Calculated properties

## gas-phase reaction between WOCl<sub>4</sub> and SiCl<sub>2</sub> yielding the insertion product WO(SiCl<sub>3</sub>)Cl<sub>3</sub>
ωB97M-V//ωB97X-D3(BJ) results
remark: this method missed its lab check on transition metals' reaction enthalpies
molar reaction enthalpy Δ<sub>r</sub>H at T = 298 K: -159.8 kJ/mol
reaction Gibbs free energy (T = 100 °C, p = 1 bar): -95.9 kJ/mol
reaction Gibbs free energy (T = 200 °C, p = 1 bar): -77.9 kJ/mol
reaction Gibbs free energy (T = 300 °C, p = 1 bar): -60.0 kJ/mol
reaction Gibbs free energy (T = 400 °C, p = 1 bar): -42.2 kJ/mol

## gas-phase reaction TiI4 + NH3 → TiI3(NH2) + HI
PBE0-D3(BJ) results
remark: not checked against measurements
ΔH(298 K) of reaction: 59.3 kJ/mol
reaction entropy change at 298 K, 1 bar: 37 J/(mol K)

## gas-phase reaction As(NiPr2)3 → As(NHiPr)(NiPr2)2 + propene
ωB97M-V//PBE0-D3(BJ) results
remark: not checked against measurements
ΔH(298 K) of reaction: 46.7 kJ/mol
reaction Gibbs energy, Δ<sub>r</sub>G, at T = 298 K and p = 1 bar: -16 kJ/mol
reaction Gibbs energy, Δ<sub>r</sub>G, at T = 500 K and p = 1 bar: -59 kJ/mol
reaction Gibbs energy, Δ<sub>r</sub>G, at T = 700 K and p = 1 bar: -100 kJ/mol

## gas-phase reaction CH3CH(CH3)NCHCHO → CH3CHCH2 + NHCHCHO
rev-vdW-DF2//PBE0-D3(BJ) results
remark: not checked against measurements
enthalpy change for the reaction at 298 K: 98.6 kJ/mol

## gas-phase reaction La(OEt)3 + NH3 → La(NH2)(OEt)2 + EtOH
ωB97M(2)//PBE0-D3(BJ) results
remark: not checked against measurements
ΔH(298 K) of reaction: 88.5 kJ/mol

## gas-phase reaction Al(CH3O)Cl2 → Al(CH3O)Cl + Cl
r2SCAN-D4//PBE0-D3(BJ) results
remark: not checked against measurements
enthalpy change for the reaction at 298 K: 480.4 kJ/mol

## reaction NbCl<sub>5</sub>(g) + SiH<sub>3</sub>N(CH<sub>3</sub>)<sub>2</sub>(g) → Nb(N(CH<sub>3</sub>)<sub>2</sub>)Cl<sub>4</sub>(g) + SiH<sub>3</sub>Cl(g) (ligand exchange)
r2SCAN-D4//ωB97X-D3(BJ) results
remark: not checked against measurements
molar reaction enthalpy Δ<sub>r</sub>H at T = 298 K: -42.7 kJ/mol

## gas-phase reaction ZnH(iBu) → ZnH2 + Me2C=CH2
CCSD(T)//PBE0-D3(BJ) results
remark: not checked against measurements
ΔH(298 K) of reaction: 100.8 kJ/mol

## gas-phase reaction PMe3 + HF → PMe2F + CH4
PBE0-D3(BJ) results
ΔH(298 K) of reaction: -57.3 kJ/mol
reaction entropy change at 298 K, 1 bar: 10 J/(mol K)

## the gas-phase reaction WH6 + NH3 → WH5(NH2) + H2
CCSD(T)//PBE0-D3(BJ) results
remark: not checked against measurements
ΔH(298 K) of reaction: -112.8 kJ/mol

## the gas-phase reaction CH3C(CH2)NH2 → CH3CCH + NH3
rev-vdW-DF2//PBE0-D3(BJ) results
remark: not checked against measurements
enthalpy change for the reaction at 298 K: 141.9 kJ/mol

## gas-phase reaction AlCpCl2 → AlCpCl + Cl
rev-vdW-DF2//PBE0-D3(BJ) results
remark: not checked against measurements
enthalpy change for the reaction at 298 K: 450.9 kJ/mol

## GeH<sub>4</sub> + CH<sub>3</sub> → GeH<sub>3</sub> + CH<sub>4</sub> (abstraction, gas phase)
r2SCAN-D4//ωB97X-D3(BJ) results
molar reaction enthalpy Δ<sub>r</sub>H at T = 298 K: -73.3 kJ/mol

## the gas-phase addition MoO2F2 + H2 → Mo(OH)2F2
PBE0-D3(BJ)//ωB97X-D3(BJ) results
remark: not checked against measurements
molar reaction enthalpy Δ<sub>r</sub>H at T = 298 K: 40.5 kJ/mol

## gas-phase reaction W(NtBu)2(NMe2)2 + H2O → W(NtBu)2(NMe2)(OH) + HNMe2
ωB97M(2)//PBE0-D3(BJ) results
remark: not checked against measurements
ΔH(298 K) of reaction: -10.5 kJ/mol

## gas-phase reaction HfCl3(OtBu) → HfCl3(OH) + Me2C=CH2
CCSD(T)//PBE0-D3(BJ) results
remark: not checked against measurements
ΔH(298 K) of reaction: 84.3 kJ/mol